Simulation summary

Compound	System	Functional	Remark	NQCC C_Q for ¹⁷O [MHz]
amorphous InGaZnO4 (cooled at 3 K/ps)	O atom (bonded to 2 In, 1 Ga and 1 Zn; 2.53 Å from the defect) at interstitial H (charge -1; as H on metal; nearest metals Zn at 1.8 Å, In at 1.9 Å, Zn at 2.5 Å, In at 3.4 Å and Zn at 3.5 Å)	LAK on r2SCAN geometries	such values missed their lab check; a learned potential made the glass; usually not the lowest form at this charge; includes a lasting rearrangement of the glass	2.41